Calculated properties

formula  case  method  remark  E_vac − E_VBM [eV]
Sb2Se2Te  sheet, +3% biaxial strain in its plane  HSE06@PBE  doubtful  5.45
BiAsSeTe2  free-standing 2D crystal  PBE0@PBE  -  5.60
MoSe2 (molybdenum selenide)  free-standing 2D crystal, using the NbSe2 cell parameters  PBEsol  -  5.40
Ga4TeSSe2  free-standing 2D crystal  r2SCAN  doubtful  5.79
MoO3 (molybdenum oxide)  free-standing 2D crystal, +0.5% in-plane uniaxial strain perpendicular to the shortest lattice vector  PBE  -  8.53
Nb2MoS6 (niobium molybdenum sulfide)  free-standing 2D crystal  PBEsol  -  5.98
Al2TeSe  free-standing 2D crystal  r2SCAN  doubtful  5.59
GeSSe  sheet  r2SCAN  doubtful  6.09
HfSO4  free-standing 2D crystal  HSE06@PBE  doubtful: the step to a band edge, which was taken from another method's bands, may not hold here  4.93
AgP2BiSe6  free-standing 2D crystal, in-plane strain: -3%, biaxial  PW91  doubtful  5.64
BaIn2Te4 (barium indium telluride)  free-standing 2D crystal  r2SCAN  -  5.98
SnO2 (tin oxide)  free-standing 2D crystal, εyy = +2%, other strain components zero, y in-plane and ⊥ shortest lattice vector  PBEsol  -  8.30